Simulation summary

Task: estimate the optB86b-vdW on r²SCAN geometries result for antimony diffusing by the vacancy mechanism in WC [P-6m2] (substituting for W, as a complex with a vacant W site) (remark: not checked against measurements; activation energies built on it missed their lab check).
Answer: in-plane migration barrier, (001) plane 4.12 eV, upper limit on the migration energy for diffusion in all three dimensions 4.16 eV and highest transition-state energy among the impurity hops, referenced to the ground-state impurity–vacancy complex 1.03 eV

Q: What does ωB97X-D3(BJ) give for gaseous SiHI2OH?
A: The electric dipole moment is 0.93 D.

Q: What does r²SCAN give for substitutional nitrogen (N_O) near the interface in an amorphous Al₂O₃-on-InGaZnO₄ stack, both layers amorphous (distance to interface 2 = 5.2 Å, in a-Al₂O₃, Al coordination number 3) (remark: one site in one model; one charge is only metastable; the same calculation in HSE06 missed its lab check)?
A: The 0/-1 CTL referenced to the VBM of amorphous InGaZnO₄ is 1.83 eV.

Q: What does r²SCAN+rVV10 give for the band of the antisymmetric Mo-Cl stretch of Cl bonded to Mo and Ru (one mode per cell) at the reacting site after the step MoCl4* → MoCl3* + Cl* (earlier: MoCl5 dissociates at its bond to Cl) on pristine Ru(0001) (1.0 nm² supercell) (remark: the product may have lower forms)?
A: The mean length of the bonds involved in the stretch is 2.366 Å, the bond-parallel Cartesian force constant k_∥ between the two bonded atoms is 7.4 eV/Å² and the relative contribution of the named vibration to the band is 78 %.

Q: What does DD-PBE0 on HSE06 geometries give for Al on Hf's site next to N on O's site in HfZrO4 [Pc] (polar orthorhombic phase, Hf and Zr in alternate (001) planes, charge +1, spin 1/2, on the O site with 2 Hf and 1 Zr at a mean 2.11 Å, about C1 symmetry, nucleus: Zr with 7 O at 2.04 to 2.30 Å, 3.08 Å from the atom with the most spin) (remark: the isotropic part is numerically unsure by about 3 MHz; the isotropic part lacks core polarization)?
A: The isotropic component of the ⁹¹Zr hyperfine tensor is -19.0 MHz.

Task: estimate the PBEsol ΔSCF on r²SCAN+rVV10 geometries result for a surface Cu atom (bonded to 2 O, and to Si of the adsorbate; 0.3 Å below the adsorbate-free surface's top heavy atom) beside reacted Si2H6 (split into SiH3 (on Cu and O) and SiH3 (on Cu)) on clean (111) surface of Cu₂O (surface concentration Γ = 0.81 nm⁻²) (remark: its lab check passed, but had no case like this; another termination may be more stable; the surface is metastable, as it has a lower form; includes a rearrangement of the slab; its calibration, in a metal, may not carry over; other products may be lower; less sure for a transition metal in a compound).
Answer: BE(Cu 2p3/2) relative to E_vac of the surface prior to adsorption (single-line experimental calibration) 937.77 eV

Task: estimate the PBEsol ΔSCF on r²SCAN+rVV10 geometries result for a C atom (bonded to 3 H and N; one of 6 alike) of intact adsorbed Ta(NtBu)(NMe2)3 on hydroxylated α-Al₂O₃(0001) slab carrying 15.3 bridging OH groups per square nanometer of surface (surface concentration Γ = 0.73 nm⁻²) (remark: its lab check passed, but had no case like this).
Answer: BE(C 1s) relative to E_vac of the surface prior to adsorption (single-line experimental calibration) 289.70 eV

Q: What does r²SCAN+rVV10//rev-vdW-DF2 give for OCCHCO_ads on rhodium (100) (remark: the same calculation in rev-vdW-DF2 missed its lab check)?
A: The ΔE_form with H₂O, CH₄ and H₂ gases as the energy reference is 4.08 eV.

Task: estimate the r²SCAN+rVV10 result for a C atom (in C4F6; bonded to 2 F and 2 C; one of 2 alike) of reacted hexafluorobutadiene (rearranged) on bare anatase TiO2(101) (coverage 0.86 per nm²) (remark: other products may be lower).
Answer: d_min(C–F) 1.34 Å, largest bond length d(C–F) 1.35 Å, shortest C–C bond 1.50 Å, largest bonded C–C distance 1.57 Å and height above the topmost non-hydrogen atom of the adsorbate-free surface 3.2 Å

Task: estimate the G0W0@ωB97X-D3(BJ)//ωB97X-D3(BJ) result for gaseous BH3(PMe3) (name: trihydrido(trimethylphosphine)boron).
Answer: binding energy of the occupied level numbered 7 from the HOMO, degenerate sets counted once 15.6 eV, binding energy of the occupied level numbered 8 from the HOMO, degenerate sets counted once 16.5 eV and binding energy of the occupied level numbered 9 from the HOMO, degenerate sets counted once 19.1 eV

Q: What does LAK give for Cl replacing O in the Mo(110)/m-HfO₂(010)/Mo(110) MIM stack (in monoclinic HfO₂, 9.9 Å from the outermost electrode layer at interface 1, site with 3 Hf nearest neighbours, areal density 9.4×10¹³ cm⁻²) (remark: one site in one model)?
A: The charge state at the electrode Fermi level is 1 e, the number of electrons transferred from the defect to the electrode (Bader) is 0.24 and the QTAIM atomic charge of Cl is -0.71 e.

Q: What does r²SCAN give for the β polymorph of Ga₂O₃ (C2/m) with 6.3×10²⁰ vanadium atoms per cm³ in place of 1.67% of its gallium atoms (periodic neutral impurity centers, 6 O in the first coordination shell, pristine r2SCAN lattice vectors, non-SOC calculation) (remark: not checked against measurements; other states lie between the host-like edges)?
A: The calculated eigenvalue gap between occupied and empty bands of the doped system on the k-mesh used is 0.732 eV.

Task: estimate the r²SCAN molecular dynamics result for the recoil ejection of N from the surface of initially bare Cu(111), then modified (added N: 18.2 per nm²) (kick along the outward normal to the N atom, which has 4 N-Cu bonds to the surface and is outermost, 0.66 nm² cell at 0 K) (remark: this method missed its lab check on differences between elements' cohesive energies; may be off, as the trajectory didn't conserve energy well; from the kinematics of one elastic head-on hit from behind, so not a sputtering threshold).
Answer: lowest helium ion kinetic energy that can impart the threshold recoil 8.95 eV, lowest neon ion kinetic energy that can impart the threshold recoil 6.39 eV, lowest argon ion kinetic energy that can impart the threshold recoil 8.05 eV, lowest krypton ion kinetic energy that can impart the threshold recoil 12.6 eV, lowest xenon ion kinetic energy that can impart the threshold recoil 17.8 eV and electron energy E_e required to produce the threshold recoil in a head-on elastic collision 38.1 keV

Task: estimate the r²SCAN ΔSCF result for Zn on Ga's site next to interstitial H in zinc-blende GaAs [F-43m] (charge 0, atom: Zn with 1 H at 1.87 Å and 3 As at 2.38 to 2.39 Å, part of the defect) (remark: such values missed their lab check, which had only other elements; one k-point can split like atoms by about 0.3 eV).
Answer: Zn 2p core-level binding energy shift relative to substitutional Zn on the Ga site in charge state -1 0.77 eV, initial-state contribution to the Zn 2p core-level shift relative to substitutional Zn on the Ga site in charge state -1 0.75 eV and final-state contribution to the Zn 2p core-level shift relative to Zn on the Ga site in charge state -1 0.02 eV

Q: What does a mean-field microkinetic model on rev-vdW-DF2 (worse than guessing on published processes) give for thermal ALD Co on Co(0001) substrates, precursor Co(EtCp)2 with O₂ as first and CH₃OH as second coreactant (doses: 10 Pa for 2 s then 100 Pa for 10 s then 100 Pa for 10 s, with 5 s purges) (remark: this model missed its lab check; may miss an oxide, with no Hubbard U; the model has no sink for the precursor's carbon, so any that stays limits growth; no sign that the precursor is stable; saturation is unsure, as dense layers rebuild the surface; rests on which adsorbates are assumed to crowd each other; the precursor may go on decomposing, so the real window may end far lower; the film may be impure)?
A: The upper edge of the ALD window within the scanned range of 50 to 400 °C is 400 °C.

Q: What does PBE0-D3(BJ)//ωB97X-D3(BJ) give for the gas-phase oxidative addition Rh(Me-amd)(CO)2 + CH3CH2I → Rh(Me-amd)(C2H5)I(CO)2 (Me-amd: N,N'-dimethylacetamidinate) (remark: the same calculation in ωB97M-V missed its lab check on activation energies; backside and radical paths weren't searched)?
A: The H(TS) − H(separated reactants) at 298 K on the singlet (S = 0) surface is 149.0 kJ/mol.

Q: What does B3LYP-D4/C-PCM with no outer waters give for [Ce(C₆H₅O₃)(H₂O)₆]²⁺ dissolved in water (dodecahedral, doublet, ligand bound by 1 carbonyl O and 1 phenolic O; ligand, in any protonation state: maltolate)?
A: The highest harmonic vibrational frequency is 3839 cm-1.

Task: estimate the LAK on r²SCAN geometries result for the nearest metal to an H on metal at an O vacancy holding one H (charge -1; with two electrons trapped on metals) in amorphous InGaZnO₄ (remark: such values missed their lab check; a learned potential made the glass; most sites may ionize in a larger cell; some sites aren't minima in HSE06; some sites include a lasting rearrangement of the glass; most sites are probably less stable than at charge +1).
Answer: average magnitude of C_Q(⁷¹Ga) over 24 such Ga sites 20.5 MHz, lowest gallium-71 quadrupolar coupling magnitude C_Q across 24 sites where the atom is gallium 7.9 MHz, greatest absolute value of e²qQ/h (C_Q) for ⁷¹Ga among 24 such sites occupied by gallium 36.4 MHz, standard deviation (1σ) of the magnitude of the ⁷¹Ga quadrupolar coupling constant C_Q over 24 sites where that atom is Ga 7.9 MHz, mean abs. C_Q(⁷¹Ga), 13 GaO_3H_1 sites 20.9 MHz and mean abs. C_Q(⁷¹Ga), 10 GaO_4H_1 sites 20.0 MHz

Q: What does r²SCAN on r²SCAN+rVV10 geometries give for a surface O atom (bonded to Mo of the adsorbate; 0.6 Å above the adsorbate-free surface's top heavy atom) beside intact adsorbed MoF6 on hydroxylated wurtzite ZnO(0001) (5.6 bridging OH/nm²) (surface concentration Γ = 0.92 nm⁻²) (remark: the slab has an unscreened polarization field; partly dissociated, with a bond stretched by over 18%; a bond of the surface opens; less sure, as electrons probably drifted into a level that the hole pulls down)?
A: The Bader charge of O with the core hole (hole charge included) is -0.58 e.

Task: estimate the r²SCAN+rVV10 result for initially bare m-WO₃(001) after adsorption of 1.8 HCl/nm² (surface unit cell of 1.08 nm²).
Answer: average Bader charge, before surface modification, on surface W atoms that receive 1 added Cl 3.12 e, mean Bader charge of surface W bonded to 1 added Cl, after modification 3.10 e, mean interatomic distance, prior to modification, along the W–O back bonds that stay intact, for surface W binding 1 added Cl 1.929 Å and mean interatomic distance along intact W–O back bonds in the modified surface, for surface W binding 1 added Cl 1.908 Å

Q: What does RPBE on r²SCAN geometries give for platinum diffusing by the vacancy mechanism in MoP [P-6m2] (substituting for P, as a complex with a vacant P site) (remark: the same calculation in r2SCAN missed its lab check)?
A: The diffusion activation energy at constant vacancy concentration is 1.45 eV.

Task: estimate the DD-PBE0 on HSE06 geometries result for antisite nitrogen on the oxygen sublattice neighboring substitutional fluorine on the oxygen site in Si₂N₂O [Cmc2₁] (charge +1, spin 1/2, about Cs symmetry, nucleus: Si with 3 N at 1.68 Å and 1 F at 1.78 Å, 3.17 Å from the atom with the most spin, mean of 2 alike) (remark: the isotropic part lacks core polarization).
Answer: ²⁹Si isotropic hyperfine coupling constant 1.71 MHz and ²⁹Si dipolar hyperfine coupling T (A∥ = a_iso + 2T) -0.39 MHz

Task: estimate the r²SCAN with HSE06 band edges + a polaron self-interaction correction result for substitutional potassium on the boron site in zinc-blende BN (under the most favourable growth conditions for the dopant, Δμ_K = 0 eV and Δμ_B = -1.6 eV relative to the elemental phases) (remark: not converged with the cell's size; not checked against measurements).
Answer: defect formation energy ΔH_D,q (q = -1, E_F = E_V) 17.71 eV and defect formation enthalpy with the Fermi energy at midgap 14.82 eV

Q: What does LAK on r²SCAN geometries give for an In atom (bonded to 5 O; 2.72 Å from the defect) at interstitial H (charge -1; as a hydroxyl; nearest metals In at 2.6 Å, In at 2.7 Å, In at 2.7 Å, In at 2.8 Å and In at 2.9 Å) in amorphous In2O3 (remark: such values missed their lab check, which had only other elements; a learned potential made the glass; it may ionize in a larger cell; metals trap two of the electrons, and in HSE06 such forms are almost never as stable as charge +1; includes a lasting rearrangement of the glass)?
A: The ¹¹⁵In quadrupolar coupling constant C_Q is -192 MHz.